perovskite PbTiO3, (001) film at +2% biaxial strain, space group Amm2 by r2SCAN+rVV10 (remark: not checked against measurements) => mean bond length of Pb 2.676 Å, shortest bond of Pb 2.409 Å, effective coordination number of Pb 8.6, largest displacement of Pb from its ideal site 0.44 Å, mean bond length of Ti 1.911 Å, shortest bond of Ti 1.833 Å
(100) 180° domain wall in tetragonal PbTi0.667Zr0.333O3, single random configuration of 180 sites by r2SCAN+rVV10 => mean bond length of Pb (inside a domain) 2.719 Å, mean bond length of Ti (inside a domain) 1.966 Å, mean bond length of Zr (inside a domain) 2.103 Å, mean bond length of Pb (at the wall) 2.812 Å, mean bond length of Ti (at the wall) 1.989 Å, mean bond length of Zr (at the wall) 2.103 Å
perovskite PbZrO3, stress-free, space group R3c by r2SCAN+rVV10 (remark: not checked against measurements) => mean bond length of Pb 2.610 Å, shortest bond of Pb 2.506 Å, effective coordination number of Pb 6.4, largest displacement of Pb from its ideal site 0.51 Å, mean bond length of Zr 2.095 Å, shortest bond of Zr 2.044 Å
Pb-alloyed RP Sr3Ti2O7 (4 Sr → Pb per 2 f.u.), lowest-energy configuration in the search, zero-stress geometry, symmetry C2/m by r2SCAN+rVV10 (remark: not checked against measurements; functionals give different space groups) => mean bond length of Pb 2.471 Å, shortest bond of Pb 2.379 Å, effective coordination number of Pb 5, largest displacement of Pb from its ideal site 0.17 Å, mean bond length of Sr 2.757 Å, shortest bond of Sr 2.699 Å